Computed values

Task: estimate the transition-state theory on rev-vdW-DF2//r2SCAN+rVV10 (no better than guessing on published processes) result for the initial uptake of tetrakis(dimethylamido)hafnium after the inhibitor butanethiol (100 Pa; a full layer wherever it stays) on Cu(110) (clean) vs. a-HfO2 (6.7 OH nm⁻²) (p_precursor = 10 Pa) (remark: this method missed its lab check on sticking probabilities; first steps on ideal surfaces, not a film's selectivity; one patch of a glass that a learned potential made; the limits are for a further step that takes 1 s or no time; this approach missed its lab check on selectivity; uptake on Cu(110) is rough; uptake on HfO2 may be too low).
Answer: lower limit of log10 of the uptake-rate ratio Cu(110)/HfO2 at 150 °C -47.8, lower limit of log10 of the uptake-rate ratio Cu(110)/HfO2 at 250 °C -40.2, upper bound for the uptake rate on Cu(110) relative to that on HfO2, as log10, at 150 °C -25.2 and upper bound for the uptake rate on Cu(110) relative to that on HfO2, as log10, at 250 °C -20.0